Calculations on SrScIr2Ga2 (P-3m1) with DFT-PBEsol yield a lowest optical phonon frequency at Γ (imaginary shown as negative) of 86.95 1/cm.
Calculations on HfOS (P213) (+3% uniaxial strain along [001]) with DFT-r2SCAN yield a lowest optical phonon frequency at Γ (imaginary shown as negative) of 102.0 1/cm, an ε_∞ (isotropic average) of 6.522 and a polarization-averaged long-wavelength refractive index of 2.554.
Calculations on NiMn4C2As (P-6m2, #187) with PET-OMat-S (machine-learned potential) yield a lowest optical phonon frequency at Γ (imaginary shown as negative) of 45.43 1/cm.
With rVV10, we obtain for C5H5FIN (P21/m) a lowest optical phonon frequency at Γ (imaginary shown as negative) of 32.23 1/cm.
With PET-OMat-S (machine-learned potential), we obtain for GaRh5As (P4/mmm, #123) a lowest optical phonon frequency at Γ (imaginary shown as negative) of 95.73 1/cm.
With DFT-PBEsol, we obtain for AlPt2Lu (Fm-3m, #225) a lowest optical phonon frequency at Γ (imaginary shown as negative) of 69.19 1/cm.
Calculations on ZnBAsO5 (P3_121, #152) with MACE-MPA-0 (machine-learned potential) yield a lowest optical phonon frequency at Γ (imaginary shown as negative) of -80.09 1/cm.
With SevenNet-0 (machine-learned potential), we obtain for AlZnCoBa (R3m, #160) a lowest optical phonon frequency at Γ (imaginary shown as negative) of 69.05 1/cm.
Calculations on PtBa2F6 (I4/mmm, #139) with MACE-MPA-0 (machine-learned potential) yield a lowest optical phonon frequency at Γ (imaginary shown as negative) of -36.95 1/cm.
With PET-MAD-S 1.6 (machine-learned potential), we obtain for AgNCO (R3m, #160) a lowest optical phonon frequency at Γ (imaginary shown as negative) of 69.70 1/cm.
With DFT-HSE06, we obtain for ZrSiC2 (P-4m2, #115) a lowest optical phonon frequency at Γ (imaginary shown as negative) of 240.1 1/cm.
With PET-MAD-S 1.6 (machine-learned potential), we obtain for ScKSeTe (R3m, #160) a lowest optical phonon frequency at Γ (imaginary shown as negative) of 100.2 1/cm.
With DFT-PBEsol, we obtain for Pb4Ca2Se3S3 (P2/m, #10) a lowest optical phonon frequency at Γ (imaginary shown as negative) of 32.47 1/cm.
Calculations on CoCu (R-3m) with PET-OMat-S (machine-learned potential) yield a lowest optical phonon frequency at Γ (imaginary shown as negative) of 126.7 1/cm.
Calculations on Ni2NbTaTi2Ge10 (I4/mmm, #139) with SevenNet-l3i5 (machine-learned potential) yield a lowest optical phonon frequency at Γ (imaginary shown as negative) of -82.16 1/cm.
Calculations on ZrTi3O8 (P-42m, #111) with DFT-PBEsol yield a lowest optical phonon frequency at Γ (imaginary shown as negative) of -147.1 1/cm, an ε_∞ (isotropic average) of 7.290, a polarization-averaged long-wavelength refractive index of 2.700 and a signed birefringence (n_ε − n_ω) of -0.327.
With DFT-PBEsol, we obtain for SrCsP (P4/nmm, #129) a lowest optical phonon frequency at Γ (imaginary shown as negative) of 31.77 1/cm.
Calculations on Ga2Co2Sr (Fddd, #70) with PET-OMat-S (machine-learned potential) yield a lowest optical phonon frequency at Γ (imaginary shown as negative) of 58.89 1/cm.
Calculations on Ti2HfC2 (P6_3/mmc, #194) with MACE-MPA-0 (machine-learned potential) yield a lowest optical phonon frequency at Γ (imaginary shown as negative) of -44.18 1/cm.
With rev-vdW-DF2, we obtain for Cl (Cmce) (at 3 GPa) a lowest optical phonon frequency at Γ (imaginary shown as negative) of 65.36 1/cm.
Calculations on ScNaAsH (P6_3mc, #186) with DFT-PBEsol yield a lowest optical phonon frequency at Γ (imaginary shown as negative) of 71.88 1/cm.
Calculations on Ba3GeSe4 (P4/mmm, #123) with MACE-MPA-0 (machine-learned potential) yield a lowest optical phonon frequency at Γ (imaginary shown as negative) of -152.2 1/cm.
With PET-OMat-S (machine-learned potential), we obtain for Sn2PdIr2MnTi2 (P-4m2, #115) a lowest optical phonon frequency at Γ (imaginary shown as negative) of 66.28 1/cm.
With HISS+SOC, we obtain for Al5Co2Ta (I4/mmm, #139) a lowest optical phonon frequency at Γ (imaginary shown as negative) of 139.8 1/cm.